MACE-MPA-0 (machine-learned potential) predicts that the (010) surface of orthorhombic ordered Hf0.5Ti0.5Si in No. 26 (10.3 Å film) has a surface energy of 2.24 J/m².
PET-MAD-S 1.6 (machine-learned potential) predicts that the (0001) surface of trigonal stannic oxide (SnO2) in No. 152 (6.3 Å film) has a surface energy of 0.92 J/m².
MACE-MPA-0 (machine-learned potential) predicts that the (11-20) surface of hexagonal AlScY2O6 in No. 187 (5.3 Å film) has a surface energy of 1.07 J/m².
PBEsol gives the (0001) surface of alpha-quartz silicon dioxide (12.7 Å film) a surface energy of 2.40 J/m². In experiments on SiO2 (quartz, P3121), the mean surface energy is 0.78 J/m² (powder).